Computed values

Crystal; System; Method; Remark; Result
amorphous InGaO_x (In/Ga = 3/1); "In atom (with a share of the trapped electrons; neighbours O at 2.12, 2.12, 2.20 and 2.30 Å; nearest metal In at 2.84 Å; 4.92 Å from the defect) at interstitial H (charge -1; as a hydroxyl; nearest metals In at 2.6 Å, In at 2.7 Å, In at 2.8 Å, In at 2.9 Å and In at 3.1 Å)"; LAK on r2SCAN geometries; "such values missed their lab check, which had only other elements; a learned potential made the glass; it may ionize in a larger cell; metals trap two of the electrons, and in HSE06 such forms are almost never as stable as charge +1"; "¹¹⁵In quadrupolar coupling constant C_Q -203 MHz; ηQ 0.15"
amorphous InZnO_x (In/Zn = 1/1); "In atom (bonded to 5 O; 3.97 Å from the defect) at an O vacancy holding two H (charge +2; as one H on metal and a hydroxyl; the missing O was bonded to 4 In; nearest metals In at 1.9 Å, In at 2.2 Å, In at 2.3 Å, In at 2.3 Å and Zn at 3.5 Å)"; r2SCAN meta-GGA; "such values missed their lab check, which had only other elements; a learned potential made the glass"; "¹¹⁵In quadrupolar coupling constant C_Q 210 MHz; ηQ 0.26"
In2O3 in the amorphous phase; In atom (bonded to 5 O at 2.02 to 2.27 Å), undefected host, quenched structure no. 2; r2SCAN meta-GGA; "such values missed their lab check, which had only other elements; a learned potential made the glass"; "¹¹⁵In quadrupolar coupling constant C_Q 160 MHz; ηQ 0.19"
non-crystalline In–Ga–Zn oxide with [In]:[Ga]:[Zn] = 4:2:3; In atom (bonded to 6 O at 2.05 to 2.33 Å), undefected host, quenched structure no. 2; HSE06 on r2SCAN geometries; "such values missed their lab check, which had only other elements; a learned potential made the glass"; ¹¹⁵In quadrupolar coupling constant C_Q -243 MHz
InGaZnO4 in the amorphous phase; "In atom (bonded to 5 O; to 6 O without the defect; 2.46 Å from the defect) at an O vacancy (charge +2; the missing O was bonded to 2 In and 1 Ga; nearest metals Ga at 2.4 Å, In at 2.5 Å, In at 2.5 Å, Ga at 3.0 Å and Zn at 3.1 Å)"; HSE06 on r2SCAN geometries; "such values missed their lab check, which had only other elements; a learned potential made the glass"; ¹¹⁵In quadrupolar coupling constant C_Q 353 MHz
amorphous InZnO_x (In/Zn = 1/5); "In atom (bonded to 5 O; 3.81 Å from the defect) at an O vacancy holding two H (charge 0; as two H on metals; the missing O was bonded to 3 In; nearest metals In at 2.0 Å, In at 2.3 Å, In at 2.8 Å, Zn at 3.5 Å and Zn at 3.6 Å)"; LAK on r2SCAN geometries; "such values missed their lab check, which had only other elements; a learned potential made the glass"; ¹¹⁵In quadrupolar coupling constant C_Q -119 MHz
amorphous In-Ga-Zn oxide (In:Ga:Zn = 3:1:1); In atom (bonded to 6 O at 2.10 to 2.28 Å), defect-free, quenched sample 3; LAK on r2SCAN geometries; "such values missed their lab check, which had only other elements; a learned potential made the glass"; ¹¹⁵In quadrupolar coupling constant C_Q -210 MHz
non-crystalline In–Ga–Zn oxide with [In]:[Ga]:[Zn] = 10:1:1; "In atom (neighbours O at 2.13, 2.16, 2.23, 2.23 and 2.51 Å; H at 1.85 Å; nearest metal In at 3.27 Å; 1.85 Å from the defect) at an O vacancy holding one H (charge -1; as H on metal; the missing O was bonded to 3 In; nearest metals In at 2.1 Å, In at 2.1 Å, In at 3.1 Å, In at 3.6 Å and Ga at 3.7 Å)"; r2SCAN meta-GGA; "such values missed their lab check, which had only other elements; a learned potential made the glass; it may ionize in a larger cell; metals trap two of the electrons, and in HSE06 such forms are almost never as stable as charge +1; includes a lasting rearrangement of the glass"; "¹¹⁵In quadrupolar coupling constant C_Q -276 MHz; ηQ 0.79"